Computed values

We ran r²SCAN on Nb3ZnIn2 [P4/mmm] and found that its a is 2.927 Å, its c is 12.76 Å, its crystal density is 8.713 g/cc, its mean distance to the closest neighbouring atom is 2.857 Å, its shortest bond length from Zn to its first coordination sphere is 2.787 Å and its longest Zn bond length in the first coordination shell is 2.927 Å.
Measurements on InN (F-43m) find a = 4.98 Å (cubic, 300 K) and a density of 6.97 g/cm³ (cubic, X-ray). We ran r²SCAN on cubic InN and found that its a is 4.999 Å, its crystal density is 6.849 g/cc, its mean distance to the closest neighbouring atom is 2.165 Å, its shortest bond length from In to its first coordination sphere is 2.165 Å and its longest In bond length in the first coordination shell is 2.165 Å.
We ran r²SCAN on Hg2SeTe [P-4m2] (P-4m2 order with 33% unlike pairs) and found that its a is 4.531 Å, its c is 12.68 Å, its crystal density is 7.753 g/cc and its mean distance to the closest neighbouring atom is 2.750 Å.
We ran r2SCAN+rVV10 on SnSiTe3 [P-31m] and found that its a is 7.115 Å, its c is 7.210 Å, its crystal density is 5.565 g/cc, its mean distance to the closest neighbouring atom is 2.591 Å, its shortest bond length from Si to its first coordination sphere is 2.326 Å and its longest Si bond length in the first coordination shell is 2.515 Å.